First-principles data

1. hydroxylated monoclinic HfO2(-111), with 2.3 terminal OH and 2.3 bridging OH per nm², reaction O-H* + ZnMe2 → O-ZnMe* + CH4 (first ligand exchange), 1.31 nm² cell: r2SCAN+rVV10 (remark: this method missed its lab check on barriers; the reference surface relaxed to a lower form) ΔE‡ relative to the adsorbed reactants 0.94 eV, transition-state energy relative to the separated reactants -0.45 eV, reverse activation barrier E_a,r with respect to the adsorbed products 1.31 eV, overall kinetic barrier (largest E_later − E_earlier over all pairs of states, counting desorption) 0.94 eV
2. clean diamond C(100)(2×1), symmetric-dimer reconstruction, C atom (in C2H5O; bonded to 2 H, O and C) of reacted EtOH (split into C2H5O (on C) and H (on C)), coverage 0.99 per nm²: r2SCAN+rVV10 (remark: other products may be lower) d(C–H) 1.10 Å, d(C–O) 1.43 Å, carbon–carbon bond length 1.51 Å, height relative to the topmost heavy atom of the surface before adsorption 2.3 Å
3. 4H-SiC [#186], Be_Si–B_Si complex, 4H polytype, charge -1, C1 symmetry, local vibrational mode: the highest of 3, mainly a stretch of C-B: PBEsol at r2SCAN's lattice (remark: may lie within the host's longitudinal optical band) vibrational frequency in the harmonic approximation 958 1/cm
4. Nb4N3 [#139], O_i defect, most stable site, O takes a site of N and pushes that atom out, O next to 6 Nb, host N displaced off the lattice sites: r²SCAN (remark: rough, from a coarse k-mesh) relaxation volume ΔV_rel 4.0 Å3
5. Ni3Si [Pm-3m], interstitial I, another low site, I takes a site of Si and pushes that atom out, I next to 11 Ni, one Si atom moved from its own site to a site of Ni, host Ni displaced off the lattice sites, 0.20 Å from the nearest ideal Si site: r²SCAN nearest I–Ni separation 2.27 Å, distance from I to the nearest Ni vacancy 2.6 Å
6. bare tetragonal SrTiO3(001), SrO-ended, ordered monolayer of the sulfonic acid C4H10O3S (R-SO3H → RSO3* + H*, R = butyl, H* on a surface anion): rev-vdW-DF2 (remark: not checked against measurements; a small difference, which magnifies errors) ΔE per added molecule (2.20 → 3.30 molecules/nm², ΔE < 0 favorable) -2.9 eV, ΔE per added molecule (3.30 → 4.95 molecules/nm², ΔE < 0 favorable) -1.8 eV
7. N on O's site in amorphous Ga-Zn oxide (Ga:Zn = 2:1): DD-PBE0 (remark: a learned potential made the glass; not checked against measurements, and a related check on crystals missed; a single hole may be bound too weakly) configurational standard deviation over sites of the effective U 0.52 eV
8. α-cristobalite SiO2(101) with 4.9 single silanols per nm², band of the O-H stretch of OH bonded to Si (one mode per cell) at the reacting site before the step Sn-O-H* + HfCl4 → Sn-O-HfCl3* + HCl (earlier: SnCl4 binds at O-H and loses Cl as HCl, then H2O replaces the grafted group's Cl with OH, releasing HCl (three times)), 1.6 nm² cell: GGA-PBEsol average interatomic distance in the bonds that stretch 0.974 Å